NaMn7O7F (P3m1), +1.6% uniaxial strain along [0001], other dimensions held by PBE (remark: not the ground state) => mean distance to the nearest neighbour 2.088 Å, shortest distance from Mn to its first shell of neighbours 2.059 Å, longest distance from Mn to its first shell of neighbours 2.146 Å
delta-zirconium dihydride by PBEsol => density of states within about 0.2 eV of the Fermi level 0.469 states/eV per atom, mean Fermi velocity 2.560 10⁵ m/s
rhombohedral ordered Mg0.5Cd0.5Te (#160), +0.75% isotropic strain within the (0001) plane by HSE06 => theoretical band gap 2.15 eV
tetragonal AgAuPb4 (#97) by PBE => density of states within about 0.2 eV of the Fermi level 0.386 states/eV per atom